DFT results

We ran DD-r²SCAN on a molybdenum vacancy in molybdenite (MoS₂) [P6₃/mmc, no. 194] (N↑ − N↓ equivalent to 0 μB at q = 0 and 1 μB at q = -1) (remark: the spin is unsure; may be a broken-symmetry spin state) and found that its ΔQ (0/-1) is 0.48 amu^½ Å and its largest atom displacement on changing charge state, 0/-1 is 0.03 Å.
We ran DFT-HSE06 on a phosphorus vacancy in zinc-blende InP (N↑ − N↓ equivalent to 1 μB at q = +2 and 0 μB at q = +1) (remark: one charge is never the lowest (negative U)) and found that its ΔQ (+2/+1) is 10.92 amu^½ Å and its largest atom displacement on changing charge state, +2/+1 is 0.67 Å.
We ran DFT-r2SCAN on a gallium vacancy in zinc-blende GaAs (N↑ − N↓ equivalent to 3 μB at q = 0 and 2 μB at q = -1) (remark: the spin is unsure) and found that its ΔQ (0/-1) is 3.31 amu^½ Å and its largest atom displacement on changing charge state, 0/-1 is 0.25 Å.
When substitutional rhenium in Ge-I (N↑ − N↓ equivalent to 1 μB at q = 0 and 0 μB at q = -1) is calculated with DFT-r2SCAN (remark: one charge would lose its carrier to a band), the ΔQ (0/-1) is 0.92 amu^½ Å and the largest atom displacement on changing charge state, 0/-1 is 0.03 Å.
We ran HISS on an oxygen interstitial in 4H-SiC [P6₃mc, no. 186] (total spin moment of 1 μB in the -1 charge state and 0 μB in the -2 charge state, with a metastable structure in the -1 charge state) (remark: one charge is never the lowest (negative U)) and found that its ΔQ (-1/-2) is 2.46 amu^½ Å and its largest atom displacement on changing charge state, -1/-2 is 0.34 Å.
When a hydrogen interstitial in beta-Si₃N₄ [P6₃/m, no. 176] (total spin moment of 1 μB in the 0 charge state and 0 μB in the -1 charge state, with a metastable structure in the 0 charge state) is calculated with HISS (remark: one charge is never the lowest (negative U)), the ΔQ (0/-1) is 1.67 amu^½ Å and the largest atom displacement on changing charge state, 0/-1 is 0.32 Å.
When a vacancy of Si next to interstitial O in diamond cubic Si [Fd-3m] (net spin 0 μB at charge 0 and 1 μB at charge -1) is calculated with DFT-r2SCAN, the ΔQ (0/-1) is 1.75 amu^½ Å and the largest atom displacement on changing charge state, 0/-1 is 0.13 Å.
We ran DFT-r2SCAN on Hg on Hf's site in monoclinic HfO2 [P21/c] (net spin 1 μB at charge -3 and 0 μB at charge -4, in a metastable form at charge -3) (remark: one charge is never the lowest (negative U); it has rearranged away from the named sites) and found that its ΔQ (-3/-4) is 6.26 amu^½ Å and its largest atom displacement on changing charge state, -3/-4 is 0.39 Å.
We ran DFT-r2SCAN on chromium replacing gallium in monoclinic Ga₂O₃ (Ga site in a shell of 6 O, mean radius 2.00 Å, charge states +2 and +1 with net moments of 1 μB and 2 μB respectively, the +2 state being metastable) (remark: may be a broken-symmetry spin state; one charge would lose its carrier to a band) and found that its ΔQ (+2/+1) is 1.53 amu^½ Å and its largest atom displacement on changing charge state, +2/+1 is 0.09 Å.
When Os on Si's site in α-quartz SiO2 [P3221] (net spin 1 μB at charge +1 and 0 μB at charge 0) is calculated with HISS (remark: the spin is unsure), the ΔQ (+1/0) is 3.48 amu^½ Å and the largest atom displacement on changing charge state, +1/0 is 0.27 Å.
We ran DFT-r2SCAN on a ruthenium interstitial in wurtzite GaN (N↑ − N↓ equivalent to 0 μB at q = +2 and 1 μB at q = +1) (remark: one charge is never the lowest (negative U)) and found that its ΔQ (+2/+1) is 2.70 amu^½ Å and its largest atom displacement on changing charge state, +2/+1 is 0.20 Å.
When silicon replacing aluminum in wurtzite AlN [P6₃mc, no. 186] (N↑ − N↓ equivalent to 1 μB at q = 0 and 0 μB at q = -1) is calculated with DFT-r2SCAN (remark: one charge is never the lowest (negative U)), the ΔQ (0/-1) is 2.59 amu^½ Å and the largest atom displacement on changing charge state, 0/-1 is 0.42 Å.
When rhodium replacing zirconium in monoclinic ZrO₂ (N↑ − N↓ equivalent to 1 μB at q = 0 and 0 μB at q = -1) is calculated with DFT-r2SCAN, the ΔQ (0/-1) is 1.28 amu^½ Å and the largest atom displacement on changing charge state, 0/-1 is 0.09 Å.
We ran DFT-HSE06 on a-ZrO₂/a-SiO₂ interface with a nearby oxygen vacancy (interface 1, depth 3.1 Å into a-SiO₂, 2 silicon neighbors) (remark: one site in one model; a metastable level; this method missed its lab check; includes rebonding) and found that its ΔQ (+1/0) is 18.3 amu^½ Å.
We ran HISS on P on O's site in α-Al2O3 [R-3c] (net spin 0 μB at charge +1 and 1 μB at charge 0) and found that its ΔQ (+1/0) is 3.86 amu^½ Å and its largest atom displacement on changing charge state, +1/0 is 0.61 Å.
We ran DFT-HSE06 on interstitial H near the interface of SiO2 on Si(001) under 1.5% biaxial tension (d = 8.2 Å into Si from interface 1, 2-fold Si coordination for q = +1, 1-fold for q = -1) (remark: one site in one model; this method missed its lab check; includes rebonding) and found that its ΔQ (+1/-1) is 4.9 amu^½ Å.
We ran DFT-HSE06 on a-Al₂O₃/a-InGa₃Zn₂O₈ interface with a nearby oxygen vacancy (5.0 Å from interface 2 in a-InGa₃Zn₂O₈, coordinated by 2 Ga and 2 Zn) (remark: one site in one model; one charge is only metastable; the glass itself may hold the carrier; not converged with the cell's size; a lower structure may be missing; this method missed its lab check; includes rebonding) and found that its ΔQ (+2/0) is 20.7 amu^½ Å.
We ran DFT-HSE06 on interstitial oxygen near the interface between amorphous HfO₂ and the underlying amorphous In₃GaZn₂O₈ (1.0 Å into the amorphous HfO2 from interface 1, bonded to 1 In + 2 O at charge +2, bonded to 1 Hf + 1 In + 1 Zn at charge -2) (remark: one site in one model; one charge is only metastable; the glass itself may hold the carrier; this method missed its lab check; includes rebonding) and found that its ΔQ (+2/+1) is 14.7 amu^½ Å.
When technetium replacing gallium in 3C-GaP (N↑ − N↓ equivalent to 1 μB at q = +1 and 0 μB at q = 0) is calculated with HISS, the ΔQ (+1/0) is 1.03 amu^½ Å and the largest atom displacement on changing charge state, +1/0 is 0.03 Å.
When interstitial oxygen near the interface between amorphous Al₂O₃ and the underlying amorphous InGaZnO₄ (3.9 Å into the amorphous InGaZnO4 from interface 1, bonded to 1 Ga + 2 O at charge +2, bonded to 1 Ga + 2 In at charge -2) is calculated with DFT-HSE06 (remark: one site in one model; the glass itself may hold the carrier; this method missed its lab check; includes rebonding), the ΔQ (0/-2) is 15.4 amu^½ Å.
We ran HISS on F on C's site in C [Fd-3m] (net spin 0 μB at charge +1 and 1 μB at charge 0) and found that its ΔQ (+1/0) is 1.33 amu^½ Å and its largest atom displacement on changing charge state, +1/0 is 0.28 Å.
When gold replacing gallium in ZnGaInO₄ [P2/m, no. 10] (cation-ordered structure, total magnetic moment 0 μB for q = 0 and 1 μB for q = -1) is calculated with DFT-HSE06, the ΔQ (0/-1) is 5.30 amu^½ Å and the largest atom displacement on changing charge state, 0/-1 is 0.30 Å.
We ran DFT-HSE06 on H interstitial near the interfaces of HfO₂ on SiO₂ on Si(110) (5.2 Å into the amorphous HfO2 from interface 3, the second interface of SiO2 with HfO2, bonded to 1 O at charge +1, bonded to 2 Hf at charge -1) (remark: one site in one model; its depth differs with its charge; this method missed its lab check; includes rebonding) and found that its ΔQ (+1/-1) is 27.5 amu^½ Å.
We ran DFT-HSE06 on interstitial H near the interface of amorphous Al2O3 on amorphous In3GaZn2O8 (3.2 Å into the amorphous Al2O3 from interface 1, bonded to 1 O at charge +1, bonded to 2 Al + 1 Zn at charge -1) (remark: one site in one model; one charge is only metastable; its depth differs with its charge; this method missed its lab check; includes rebonding) and found that its ΔQ (+1/-1) is 10.4 amu^½ Å.